Compound  Space group  Case  Method  Remark  Result
LaPtSiGe  Amm2, No. 38  -  r2SCAN+SOC  -  formation energy from the elements -1.04 eV per atom
stannite Cu2CdSnSe4  I-42m  Ru substituting for Cu, 1 in 8  r²SCAN  -  theoretical gap between the highest occupied and lowest unoccupied levels 0.000 eV
NbGaF6  P312  neutral Ga interstitial, 24-atom cell  HISS  doubtful: differences from other cells or methods may come from unequal k-meshes, smearings or other settings  max. atomic spin moment ms 0.553 μB
HfZrN2O  I4mm  (100) surface, 6.0 Å film  TM  -  EA 2.15 eV
VHfTaO₆ (vanadium hafnium tantalum oxide)  P4₂nm, No. 102  -  GGA-PBEsol  -  formation energy from the elements -2.91 eV per atom
TaNbIn intermetallic  I4mm, No. 107  (100) surface plane, 3.5 Å film  GGA-PBEsol  -  surface energy per unit area 2.24 J m⁻²
HfZr2S6  -  Sb substituting for Hf in a sheet, 1 in 4  HSE12s  -  EA 6.14 eV
CdC₂O₄  P2₁/c, No. 14  P dopant on a C site (PC), 1 in 8  SCAN+rVV10  doubtful: it includes the strain energy of another functional's geometry  substitution energy E_sub -0.57 eV